Compound & Space group & Functional & Result & measured \\
\hline
Pt$_6$Ni$_2$Ge & #12 & DFT-HSE06 & calculated band gap 0.0 eV & - \\
NiCoLa & #187 & DFT-r2SCAN & field gradient Vzz (La) -7.51 ×10²¹ V/m²; field gradient's asymmetry (La) 0.22; quadrupole coupling size (La) 37.4 MHz; highest NQR line (La) 7.97 MHz; field gradient Vzz (Co) 1.03 ×10²¹ V/m²; field gradient's asymmetry (Co) 0.68 & - \\
Ir$_2$Sr$_3$Sb$_4$ & #12 & r2SCAN+rVV10 & electrons per atom (filled shells, Ir 5d) 8.3; band centre from the Fermi level (filled shells, Ir 5d) -2.87 eV; electrons per atom (filled shells, Sb 5s) 1.7; band centre from the Fermi level (filled shells, Sb 5s) -9.82 eV; electrons per atom (filled shells, Sb 5p) 3.9; band centre from the Fermi level (filled shells, Sb 5p) -3.21 eV & - \\
Y$_6$AsP$_2$Te$_3$ & #12 & r2SCAN+rVV10 & permittivity at 633 nm (ε1) 5.4; permittivity at 633 nm (ε2) 5.3 & - \\
Co3Pt2 & Fdd2 & DFT-r2SCAN & plasma frequency 4.38 eV; rms Fermi velocity 3.35 ×10⁵ m/s; resistivity times mean free path 14.8 ×10⁻¹⁶ Ω m²; lowest plasma frequency 3.95 eV; highest plasma frequency 4.75 eV; resistivity times mean free path along best axis 13.3 ×10⁻¹⁶ Ω m² & - \\
ThPSe & P4/nmm & DFT-r2SCAN & mean Bader basin volume (Th) 20.7 Å³; mean Bader basin volume (P) 21.4 Å³; mean Bader basin volume (Se) 28.3 Å³ & - \\
BiPd$_{14}$Y & #123 & DFT-r2SCAN & states at Fermi level with spin-orbit coupling 1.04 per eV per atom & - \\
Ga$_2$IrCr & #225 & DFT-r2SCAN & nearest neighbours (Cr–Ga) 2.63 Å; nearest neighbours (Ir–Ga) 2.63 Å & - \\
lead(IV) oxide & #12 & DFT-r2SCAN & bulk modulus 69 GPa & PbO2 (rutile type, P42/mnm): bulk modulus = 175 GPa \\
La11Y5O24 & C2 & r2SCAN + SOC & valence spin splitting 0.00 meV; conduction spin splitting 0.00 meV & - \\
Ba2PtGe3 & Fmmm & DFT-r2SCAN & colour CIELAB (L*) 68; colour CIELAB (a*) 1; colour CIELAB (b*) -3; colour CIELAB (C*) 3 & - \\
V2WTe6 & C2/m & DFT-HSE06 & calculated band gap 0.0 eV & - \\